First-principles data

formula  space group  method  result
tetragonal Pd₇Al  I4/mmm, no. 139  EAM (force field)  isotropic shear modulus μ (Hill approximation) 45.05 GPa; Hill Young's modulus EH 124.1 GPa; elastic stiffness c11 205.6 GPa; elastic stiffness c12 151.4 GPa; elastic stiffness c13 150.8 GPa; elastic stiffness c33 202.8 GPa
monoclinic In₅GaSe₆  Cm, no. 8  PET-OMAD-S+D3(BJ) (machine-learned potential)  isotropic shear modulus μ (Hill approximation) 17.44 GPa; Hill Young's modulus EH 44.95 GPa; Hill-averaged Poisson ratio 0.289